Computed values

## monoclinic Li₃GaAl₂O₆ (C2/m), (100) surface plane, 13.0 Å slab
PBEsol results
ionization energy: 5.05 eV

## trigonal CoCu (P3̄m1)
MACE-MPA-0 (machine-learned potential) results
elastic stiffness c44: 49.01 GPa